{"formula": "Y,V co-doped antipolar orthorhombic Pbca HfO2 with 3.12% Y and 3.12% V on the cation sites", "case": "0 GPa, Hf30YVO64 quasirandom supercell, single configuration", "xc": "r²SCAN+rVV10", "effective coordination number of O": 3.4, "average length of bonds to O [Å]": 2.122}
{"formula": "antipolar orthorhombic (Pbca) Hf0.25Zr0.75O2 with Ca on 6.25% of the cation sites and compensating vacancies on 3.12% of the O sites", "case": "stress-free, one quasi-random Zr23Hf7Ca2O62 cell", "xc": "r²SCAN+rVV10", "effective coordination number of O": 3.4, "average length of bonds to O [Å]": 2.141}
{"formula": "Zn0.67Mg0.33O in the NaCl (B1) structure with 12.5% lanthanum on the metal sites and compensating metal vacancies on 6.25% of them", "case": "0 GPa, Zn23Mg16La6O48 quasirandom supercell, single configuration", "xc": "r²SCAN+rVV10", "effective coordination number of O": 4.7, "average length of bonds to O [Å]": 2.114}
{"formula": "Sc,V co-doped antipolar orthorhombic Pbca ZrO2 with 6.25% Sc and 6.25% V on the cation sites", "case": "0 GPa, Zr28Sc2V2O64 quasirandom supercell, single configuration", "xc": "r²SCAN+rVV10", "effective coordination number of O": 3.4, "average length of bonds to O [Å]": 2.120}